Calculated properties

Crystal  Space group  Case  Functional  Remark  Result  experiment
ZrTiCu  P4/nmm  Hf substituting for Ti, 1 in 8  PET-OMat-S (machine-learned potential)  -  substitution energy E_sub -0.01 eV  -
Ga4As3Sb  Cm  Te substituting for Sb (site 2 of 2), 1 in 6  r²SCAN  -  lattice parameter along the a axis 7.117 Å; b-axis length 4.109 Å; c 26.87 Å; average distance from the impurity site to the 4 nearest atoms 2.699 Å; ΔV_atom/V_atom 0.788 %  -
In8Sn3  C2/m  (110) surface, 4.3 Å film  HSE  doubtful  near-Fermi-level density of states (DOS, window half-width ≈ 0.2 eV) 0.398 states/eV per atom  -
alpha-gallium oxide  #167  Cr-for-Ga substitution (CrGa), substituted fraction x = 1/16  HSE  -  calculated largest energy gap near the Fermi level 4.115 eV; calculated highest occupied to lowest unoccupied eigenvalue gap 4.115 eV; total magnetic moment per cell 3 Bohr magnetons; largest atomic spin magnetic moment 2.604 Bohr magnetons  undoped Ga2O3 (α, corundum, R-3c): band gap = 5.1 eV
ilmenite nickel titanate  #148  Pt-for-Ni substitution (PtNi), substituted fraction x = 1/8  GGA-PBEsol  not the ground state  substitution energy E_sub 2.73 eV  -
hexagonal Ru1 Sc1 Si1(10-10)  #189  film 5.9 angstroms in thickness  r²SCAN  -  surface energy 2.34 J m-2  -
CaNi4Sn2  I4/mcm  (101) surface, 13.6 Å film  GGA-PBEsol  -  surface energy 1.44 J m-2  -
SrNi2In2  C2/m  (001) surface, 9.6 Å film  r²SCAN  -  WF 4.06 eV  -